isolated Mo adatom on Mo(110) with 0.25 ML of Mg substituted into the surface layer by r²SCAN+rVV10 (remark: the added element's arrangement is assumed) → nearest-neighbour distance to Mo at the saddle point for the most facile hop 2.21 Å, hTS of the easiest hop (zero at the clean surface's outermost atom) 1.52 Å, net atomic charge from Bader analysis at the saddle of the easiest hop -0.26 e, size of the adatom's Hirshfeld spin moment at the activated state of the easiest hop 2.56 μB